compound & space group & functional & net moment [μB per atom] \\
\hline
Be$_{3}$Co$_{4}$P & Im-3m, cubic & r2SCAN & 0.0 \\
RbAcS2 & P63mc & HSE06 & 0.0 \\
ZnRuLi$_{2}$P$_{2}$ & P4/nmm, tetragonal & r2SCAN & 0.0 \\
ZrIrPtCu & Pmmm & r2SCAN & 0.0 \\
TiCl$_{3}$ & C2/m, monoclinic & r²SCAN+rVV10 & 0.2 \\
GaTl$_{2}$NaF$_{6}$ & Fm-3m, cubic & HSE06 & 0.0 \\
CsFeO2 & I-42d & r²SCAN+U+rVV10 & 0.0 \\
Sr$_{2}$BN$_{2}$Br & R-3m, rhombohedral & r²SCAN+rVV10 & 0.0 \\
ScTeI & R3m, rhombohedral & r²SCAN+rVV10 & 0.0 \\
VPtO$_{4}$ & I4$_{1}$md, tetragonal & r2SCAN & 0.0 \\
Nb2CS2 & P-3m1 & PBE & 0.0 \\
Os$_{9}$Ta$_{3}$Lu$_{4}$ & Pm-3m, cubic & r2SCAN & 0.1 \\
Ni$_{4}$MnSc & Cmmm, orthorhombic & r2SCAN & 0.8 \\
Y$_{3}$PS$_{3}$ & Pm-3m, cubic & r2SCAN & 0.0 \\
ZnCdPd$_{6}$ & P4/mmm, tetragonal & r2SCAN & 0.0 \\
K5Au9 & R3m & r2SCAN & 0.0 \\